Calculations on the (11-20) surface of Sn3P4 (R-3m) (8.2 Å film) with AM05 yield a WF of 4.59 eV. Calculations on the (001) surface of Zr6NO2 (Pnnm) (19.4 Å film) with HSE06 hybrid DFT yield a WF of 2.82 eV. Calculations on the (0001) surface plane of ZrCu3 (P63/mmc) (thickness t = 8.4 Å) with GAM yield a WF of 3.99 eV. Calculations on the (10-11) surface plane of TiMo2 (P-3m1) (thickness t = 8.9 Å) with DFT (PBEsol) yield a WF of 3.96 eV. With DFT (PBEsol), we obtain for the (100) surface of Be2SnSiP4 (I-4) (13.1 Å film) a WF of 4.96 eV. Calculations on the (10-10) surface of Sc3RhAl3Sn2 (P-62m) (18.0 Å film) with optB86b-vdW yield a WF of 3.90 eV. With DFT-LDA, we obtain for the (110) surface plane of Ag4Al (I4/m) (thickness t = 13.5 Å) a WF of 4.49 eV. Calculations on a (100) film of SrZn2Al2 (about 8 Å thick (on the ordered crystal's own axes), with Si for the outermost Al) with OFR2 yield a WF of 3.58 eV. Calculations on a (110)-cut slab of Sr2Sn2Bi (about 9 Å thick, orientation given in the ordered crystal's axes, with cadmium in place of the outermost tin) with DFT (PBEsol) yield a WF of 2.68 eV. With DFT (PBEsol), we obtain for a (001) film of LaCoGe2 (about 8 Å thick) a WF of 3.96 eV. Calculations on a (001)-cut slab of ScNiAl2 (~13 Å thick, outermost Al replaced by Ga) with HSE06 hybrid DFT yield a WF of 4.19 eV. With r2SCAN meta-GGA, we obtain for vanadium substituting for Zr in a sheet of ZrS2 (11.1% V doping) (remark: doubtful: the run may have ended in a false, metastable or unconverged electronic or spin state) a WF of 6.44 eV. Calculations on the (100) surface of YCo2Si2 (I4/mmm) (5.7 Å film) with MS-B86bl yield a WF of 4.00 eV. Calculations on the (100) surface plane of Co2Ag2Cu3 (C2/m) (thickness t = 8.5 Å) with DFT (PBEsol) yield a WF of 4.38 eV. Calculations on the (10-10) surface plane of CaAg2Ga (R-3m) (thickness t = 5.2 Å) with HISS yield a WF of 3.21 eV. With r2SCAN+rVV10, we obtain for the (10-10) surface of Ba2YS3 (P-3m1) (14.4 Å film) a WF of 2.47 eV.